formula & space group & theory & result \\
\hline
Sc16Pt7Ge8 & Pm & r²SCAN & net magnetic moment μ 0.03 Bohr magnetons per atom \\
Pd15La4Na & R-3m, No. 166 & r²SCAN & V/N 18.0 A^3/atom \\